First-principles data

## CaMg2Zr3N6 (Fddd)
an optimally tuned hybrid with spin-orbit coupling results
calculated VBM–CBM gap: 1.20 eV

## La4Be2Al2O11 (C2)
DFT-r2SCAN results
volume per atom: 11.3 Å^3/atom

## Cu2ZnSiTeSe3 (Cm), (111) surface
DFT-r2SCAN results
surface formation energy: 0.43 J/m²

## LiCu2SbS4 (I-42m)
DFT-HSE06 results
formation energy per atom: -0.54 eV atom⁻¹

## AcBiO2Te (I4mm)
r2SCAN+rVV10 results
D_calc: 8.93 g/cc
cohesive energy: 5.03 eV atom⁻¹

## Sc3C2F (Cmcm)
DFT-PBEsol results
bulk modulus K: 139 GPa

## Ta4Nb4NiBeSi2 (P4)
DFT-r2SCAN results
bulk modulus K: 207 GPa

## Ta2ReOs4GeB2 (P4/mbm)
DFT-r2SCAN results
net magnetization: 0.00 μB per atom

## Cu3WO6 (Pa-3)
DFT-r2SCAN results
net magnetization: 0.00 μB per atom

## ZrTaC (C2/m)
DFT-r2SCAN results
surface energy γ of the lowest-energy face in its most stable termination at the carbon-rich limit: 2.21 J/m²
WF of the most easily formed facet in its most stable termination at the carbon-rich chemical potential limit: 4.64 eV

## Os2GeSi2 (Pbcn)
DFT-PBEsol results
formation energy per atom: -0.34 eV atom⁻¹

## (10-10)-oriented wurtzite aluminum arsenide surface
DFT-r2SCAN results
surface formation energy: 0.76 J/m²

## Al2Te2Se (Imm2), Zn on Al's site
r2SCAN+rVV10, against HSE06's band edges results
ionisation energy of the Zn acceptor (EA − E_VBM): 0.64 eV
depth of the defect's deepest level from the nearer band edge: 0.64 eV

## W32Mo2N35 (Cmmm)
DFT-r2SCAN results
volume per atom: 11.5 Å^3/atom

## Ho3Pt (Pnma)
DFT-r2SCAN results
remark: 4f levels left out
calculated VBM–CBM gap: 0.00 eV

## (001)-oriented Ti2Al3 surface (C2/m)
the study of adsorption in HSE06 (starting from r2SCAN's structures) results
HSE06 ΔE_ads(H): -0.25 eV
HSE06 ΔE_ads(N): -1.20 eV
hydrogen adsorption energy minus nitrogen adsorption energy with the HSE06 hybrid functional: 0.95 eV